Simulation summary

At the DFT (r2SCAN) level, a neutral vacant oxygen site in cassiterite (tin dioxide) (tin-rich, 24 atoms/cell) shows a defect formation enthalpy ΔHf of 1.8 eV.
At the r2SCAN+D4 level, a neutral vacant indium site in ordered In0.5Ga0.5N (R3m) (28-atom host supercell, chemical potentials taken from the elemental phases) shows a defect formation enthalpy ΔHf of 6.2 eV.
According to DFT (r2SCAN), a neutral Lu vacancy in cubic Laves phase LuAl2 (Fd-3m) (24-atom cell, Al-rich) (remark: doubtful) has a defect formation enthalpy ΔHf of 0.6 eV.
According to DFT (r2SCAN), a neutral vacant sulfur site in ordered In0.75Ga0.25Se0.75S0.25 (P3m1) (32-atom host supercell, chemical potentials taken from the elemental phases) (remark: doubtful: it includes the strain energy of another functional's geometry) has a defect formation enthalpy ΔHf of 2.7 eV.
At the MACE-MPA-0 (machine-learned potential) level, a neutral vacant carbon site in Si2CGe (R3m) (28-atom host supercell, chemical potentials taken from the elemental phases) shows a defect formation enthalpy ΔHf of -1.0 eV.
According to DFT (r2SCAN), a neutral O interstitial in AlB2-type YB2 (P6/mmm) (24-atom cell, Y-rich) (remark: doubtful: it includes the strain energy of another functional's geometry) has a defect formation enthalpy ΔHf of -2.3 eV.
According to DFT (r2SCAN), a neutral vacant gallium site in ZB gallium arsenide (arsenic-rich, 32 atoms/cell) (remark: doubtful: it includes the strain energy of another functional's geometry) has a defect formation enthalpy ΔHf of 3.2 eV.
According to PBE+D3(BJ), a neutral sulfur-on-selenium antisite (next to 3 Nb) in NbSn2S4Se2 (P3m1) (36-atom host supercell, chemical potentials taken from the elemental phases) has a defect formation enthalpy ΔHf of -0.4 eV.
According to DFT (r2SCAN), neutral fluorine in an interstitial position in carbon (C) (Fd-3m) (54-atom host supercell, chemical potentials taken from the elemental phases) has a defect formation enthalpy ΔHf of 12.8 eV.
According to PET-OMat-S (machine-learned potential), a neutral molybdenum-on-selenium antisite (site 1 of 4) in ordered W0.25Mo0.75Se2 (P-6m2) (36-atom host supercell, chemical potentials taken from the elemental phases) (remark: doubtful: it includes the strain energy of another functional's geometry) has a defect formation enthalpy ΔHf of 4.5 eV.
According to DFT (r2SCAN), neutral hydrogen in an interstitial position in A15 Nb3Pt (platinum-rich, 32 atoms/cell) (remark: doubtful: it includes the strain energy of another functional's geometry) has a defect formation enthalpy ΔHf of 0.3 eV.
At the r2SCAN+rVV10 level, a neutral vacant bismuth site in Bi2GeO5 (Cmc2_1) (32-atom host supercell, chemical potentials taken from the elemental phases) (remark: doubtful: it includes the strain energy of another functional's geometry) shows a defect formation enthalpy ΔHf of 7.5 eV.